DFT results

r²SCAN predicts that CaNiIn4 [Cmcm] has an ε′(633 nm) of -11 and an ε_2 at 633 nm of 23.
r²SCAN gives MgIr3B [P-62m] an ε′(633 nm) of 3.7 and an ε_2 at 633 nm of 24.
r²SCAN predicts that Ni6Cu5Ge [Immm] has an ε′(633 nm) of -9.6 and an ε_2 at 633 nm of 19.
r²SCAN predicts that Mn2Si [I4/mmm] has an ε′(633 nm) of 4.7 and an ε_2 at 633 nm of 23.
r²SCAN predicts that Sc3NiAl3Sn2 [P-62m] has an ε′(633 nm) of 3.0 and an ε_2 at 633 nm of 18.
r²SCAN gives Sc2Rh2O7 [Fd-3m] an ε′(633 nm) of 6.3 and an ε_2 at 633 nm of 0.45.
r²SCAN gives Ca2MgGaN [P4/mmm] an ε′(633 nm) of 2.2 and an ε_2 at 633 nm of 3.5.
r²SCAN predicts that Y3Ag2Zn9 [Immm] has an ε′(633 nm) of -10 and an ε_2 at 633 nm of 18.
r²SCAN predicts that V2IrAl [F-43m] has an ε′(633 nm) of 23 and an ε_2 at 633 nm of 21.
r²SCAN predicts that Mg2RhIn3 [P63/mmc] has an ε′(633 nm) of -3.7 and an ε_2 at 633 nm of 24.
r²SCAN gives YCo2AlC [Cmcm] an ε′(633 nm) of 1.2 and an ε_2 at 633 nm of 20.
r²SCAN predicts that Nb2InC [R-3m] has an ε′(633 nm) of 4.6 and an ε_2 at 633 nm of 16.
r²SCAN gives Sr5Ag3 [I4/mcm] an ε′(633 nm) of -9.4 and an ε_2 at 633 nm of 7.8.
r²SCAN predicts that Hf3CN2 [Immm] has an ε′(633 nm) of -8.3 and an ε_2 at 633 nm of 2.5.
r²SCAN gives MgPt2RhO6 [Cmmm] an ε′(633 nm) of 9.8 and an ε_2 at 633 nm of 4.2.
r²SCAN predicts that ScBe5 [P6/mmm] has an ε′(633 nm) of 1.3 and an ε_2 at 633 nm of 15.